Cu2Pt3Mo (P4/mmm) by vdW-DF-C09 -> DOS near EF (about ±0.2 eV) 0.601 states/eV per atom
half-Heusler BiNiNd by DFT (PBEsol) -> DOS near EF (about ±0.2 eV) 2.774 states/eV per atom, Fermi-surface average of vF 0.470 10⁵ m/s, spin polarization P close to the Fermi level 96.18 %, maximum local spin moment 3.106 μB
Mo2Sr2NO5 (P4/mmm) by r2SCAN meta-GGA -> DOS near EF (about ±0.2 eV) 0.239 states/eV per atom
RuNi (Pm-3m) by r2SCAN+SOC -> DOS near EF (about ±0.2 eV) 1.092 states/eV per atom
TaU2 (I4/mmm) by WC -> DOS near EF (about ±0.2 eV) 2.261 states/eV per atom, Fermi-surface average of vF 2.096 10⁵ m/s
Al2Co2RuFeTi2 (P-4m2) by PBEsol+SOC -> DOS near EF (about ±0.2 eV) 0.130 states/eV per atom
ordered W3Te0.5S1.5 (Amm2) by SCAN -> DOS near EF (about ±0.2 eV) 0.690 states/eV per atom
Zr3TaC2N2 (R-3m) by vdW-DF-cx -> DOS near EF (about ±0.2 eV) 0.302 states/eV per atom
Ni2Cu3 (Immm) by DFT-LDA -> DOS near EF (about ±0.2 eV) 1.044 states/eV per atom, spin polarization P close to the Fermi level -18.14 %, maximum local spin moment 0.099 μB
IrBa3O5 (Immm) by r2SCAN meta-GGA -> DOS near EF (about ±0.2 eV) 0.274 states/eV per atom
MoNi3 (P63/mmc) by GAM -> DOS near EF (about ±0.2 eV) 1.250 states/eV per atom, relative total energy (Pmmn phase taken as zero) 57.54 meV/atom
AlNiRhMn (Pmmm) by HSE06 hybrid DFT (remark: doubtful: it relaxed to a cell whose proportions differ from the given one's by over 8%) -> DOS near EF (about ±0.2 eV) 0.220 states/eV per atom, spin polarization P close to the Fermi level 51.30 %, maximum local spin moment 4.126 μB
PtBa4 (Pm-3m) by DFT (PBEsol) -> DOS near EF (about ±0.2 eV) 0.760 states/eV per atom
SnV2 (Cmcm) by r2SCAN+D3(BJ)-ATM -> DOS near EF (about ±0.2 eV) 0.697 states/eV per atom
Pd3Si (Pm-3m) by r2SCAN+SOC -> DOS near EF (about ±0.2 eV) 0.304 states/eV per atom
GaAgSeTe (R3m) by r2SCAN+D3(BJ) -> DOS near EF (about ±0.2 eV) 0.705 states/eV per atom
Y2C electride (R-3m), +1.5% (10-10) biaxial strain, out-of-plane dimension fixed by DFT (PBEsol) -> DOS near EF (about ±0.2 eV) 0.940 states/eV per atom, Fermi-surface average of vF 2.281 10⁵ m/s, strain energy per atom 4.276 meV/atom, average in-plane stress (σxx + σyy)/2 (tensile > 0) 2.014 GPa
Ru7Ti2 (Fmmm), uniaxially strained by +1.5% along [001] by HSE12s -> DOS near EF (about ±0.2 eV) 0.801 states/eV per atom, strain energy per atom 2.159 meV/atom, σ_uniaxial (tensile > 0) 3.068 GPa
AuMgP (P63/mmc), under 8 GPa pressure by r2SCAN meta-GGA -> DOS near EF (about ±0.2 eV) 0.121 states/eV per atom
AgNb5 (Cmmm), uniaxially strained by -1.6% along [001] by TASK -> DOS near EF (about ±0.2 eV) 0.862 states/eV per atom
Ti3C2 (P-3m1) by r2SCAN+SOC -> DOS near EF (about ±0.2 eV) 0.646 states/eV per atom
UCuSn (P63/mmc), +3% biaxial strain in the (0001) plane by AM05 -> DOS near EF (about ±0.2 eV) 1.387 states/eV per atom, spin polarization P close to the Fermi level 38.64 %, maximum local spin moment 2.422 μB
HgZnAg2Pd4 (P4/mmm) by optB86b-vdW -> DOS near EF (about ±0.2 eV) 0.259 states/eV per atom
In2Ag2MgSr (P-3m1), biaxial ε∥ = -0.5%, (0001) plane by HSE12s -> DOS near EF (about ±0.2 eV) 0.386 states/eV per atom, average in-plane stress (σxx + σyy)/2 (tensile > 0) -0.659 GPa